First-principles data

Calculations on the (100) surface plane of monoclinic LiSrBO3 [P2_1/c, monoclinic] (O termination above Li, from the bulk band edges) with HSE yield an ionisation energy of 6.72 eV.